Computed values

At the GGA-PBEsol level, the band of the rock of CH3 bonded to O (4 modes per cell) at the reacting site after the step O-Hf(OMe)3* → O-HfH(OMe)2* + H2C=O (earlier: Hf(OMe)4 monomer binds at O-H and loses OMe as MeOH) on OH-terminated α-cristobalite SiO2(101) with 4.9 single Si-OH groups per nm² (simulation cell of 1.6 nm²) (remark: not checked against measurements; another conformer than in r2SCAN+rVV10; the product may have lower forms) shows an infrared intensity per cell for polarization perpendicular to the surface of 5.4 km/mol. According to r²SCAN+rVV10, the band of the Ge-Si stretch of SiH2 bonded to Cl and Ge (one mode per cell) at the reacting site before the step SiH2Cl* → SiH* + HCl(g) (at two bonded surface atoms (Ge-SiH2Cl and Ge-H)) on H-terminated Si(110) (apart from the reaction site) (simulation cell of 1.3 nm²) (remark: not checked against measurements; less sure, as it couples to atoms that were held) has an infrared intensity per cell for polarization perpendicular to the surface of 0.0 km/mol.